According to a calculation of effective masses (r2SCAN on HSE06's structure, without spin-orbit coupling), orthorhombic zirconium tin oxide (Zr3SnO8) in Pmmm has an energy of the lowest opposite-spin conduction state above the conduction band minimum of 0.00 eV, a vertical energy gap from the conduction band edge to the next band up of 1.15 eV, a closest approach in energy of the top valence band to the next lower band around the VBM of 0.51 eV, a lowest hole effective mass in any crystal direction of 1.78 m₀, a hole effective mass in the heaviest direction of 2.05 m₀ and an energy separation between the VBM and the opposite-spin valence band edge of 0.00 eV.
According to r2SCAN, Mg4RhPt6As6 in Im-3m has a theoretical electronic band gap of 0.00 eV.
At the Boltzmann equation in PET-MAD, on a structure that the potential relaxed and DFT didn't level, tetragonal Ti5Ni4CuGaGe4 in I-4 (temperature: 300) shows an off-diagonal fraction κ_OD/κ_L at 300 K (phonon Boltzmann transport, MLFF) of 2.25 %, a relative contribution of four-phonon processes to the scattering of heat-carrying modes at 300 K, from the Boltzmann transport equation with a machine-learned potential of 3.4 %, a phonon mean-free-path at a normalised accumulated thermal conductivity of 0.5 at 300 K (Peierls–Boltzmann equation, ML interatomic potential) of 55.6 nm, a 300 K lattice thermal conductivity (LTC) along a from the Peierls–Boltzmann equation using a machine-learned potential of 14.39 W/(m·K), a lattice thermal conductivity κ_b at 300 K from BTE calculations with an ML potential of 14.39 W/(m·K) and a κ_ph ∥ c (300 K, BTE, ML potential) of 15.31 W/(m·K).
According to r2SCAN, rhombohedral Ag2Sc3AsTe4 in R-3m has a bulk elastic modulus of 62 GPa.